{"formula": "MgHf3C", "sg": "Pm-3m", "xc": "WC", "V/N [A^3/atom]": 18.2}
{"formula": "Mg5HgSe3Te3", "sg": "P3m1, no. 156", "xc": "DFT-PBEsol", "V/N [A^3/atom]": 30.0}
{"formula": "SrPtCuGa2", "sg": "P4/nmm", "xc": "AM05", "remark": "doubtful: it includes the strain energy of another functional's geometry", "formation energy from the elements [eV/atom]": -0.56}
{"formula": "CaCoNiGe2 (calcium cobalt nickel germanide)", "sg": "I-4m2, no. 119", "xc": "DFT (LDA)", "remark": "doubtful", "V/N [A^3/atom]": 15.4}
{"formula": "Nb6ZnBi2 intermetallic", "sg": "P-62m, no. 189", "xc": "mBEEF", "formation energy from the elements [eV/atom]": 0.11}
{"formula": "BeCu2SiTe4", "sg": "I-42m", "xc": "mBEEF", "formation energy from the elements [eV/atom]": -0.20}
{"formula": "GeZrO3", "sg": "R3m, no. 160", "xc": "DFT (LDA)", "formation energy from the elements [eV/atom]": -2.77}
{"formula": "SrYF5 (strontium yttrium fluoride)", "sg": "P4/mmm, no. 123", "xc": "SevenNet-0+D3(BJ) (machine-learned potential)", "bulk modulus B0 [GPa]": 90}